Formula; Space group; Case; Functional; Remark; Result
C; Fd-3m; F on C's site, charge +2, 1 unpaired electron, no free-carrier scattering, 1e20 defects/cm³; HSE06 (partly with r2SCAN force constants) + T-matrix and Boltzmann transport; "the same calculation in r2SCAN missed its lab check on dopants that give free carriers; leaves out scattering by the defect's spin or reorientation; from a small supercell, whose images affect the defect strongly"; "κ_lat at 300 K with the defects modeled as pure mass disorder 1830 W m⁻¹ K⁻¹; phonon thermal conductivity at 300 K with defect-induced force-constant changes but no mass difference 676 W m⁻¹ K⁻¹"
SiO₂; No. 152; α-quartz phase, sheared on the (01-11) plane in the [2-1-10] direction, remaining stresses relaxed to zero; DFT-PBEsol; the indices depend on the axes' setting, which may be turned 180° about c from the usual one; "shear stress based on instantaneous area at a shear strain γ of 1.4% 0.35 GPa; shear stress based on instantaneous area at a shear strain γ of 3.5% 0.86 GPa; shear stress based on instantaneous area at a shear strain γ of 7% 1.89 GPa; shear stress based on instantaneous area at a shear strain γ of 10.5% 3.17 GPa; shear stress based on instantaneous area at a shear strain γ of 14% 4.78 GPa; shear stress based on instantaneous area at a shear strain γ of 17.5% 6.64 GPa"
beta-SiC; -; La replacing Si, neutral charge state, 1 unpaired electron, defect concentration 1 × 10²⁰ cm⁻³; r2SCAN + T-matrix and Boltzmann transport; "this method missed its lab check; leaves out scattering by the defect's spin or reorientation"; "⟨τph-def⁻¹⟩ at 2 THz 28 ns⁻¹; ⟨τph-def⁻¹⟩ at 3 THz 110 ns⁻¹; ⟨τph-def⁻¹⟩ at 4 THz 170 ns⁻¹; ⟨τph-def⁻¹⟩ at 6 THz 65 ns⁻¹; ⟨τph-def⁻¹⟩ at 8 THz 110 ns⁻¹; ⟨τph-def⁻¹⟩ at 12 THz 88 ns⁻¹"
clean Cu(111) surface; -; "tetrakis(dimethylamido)hafnium adsorbed on a full inhibitor layer of 3-hexyne (bound by hexyne → C6H9* + ½ H2; 2.7 per nm²), simulation cell cross-section 1.48 nm²"; transition-state theory on r2SCAN+rVV10; "not checked against measurements; with estimated vibrations"; log10 of the molecular desorption rate constant in s⁻¹ at 150 °C 12.3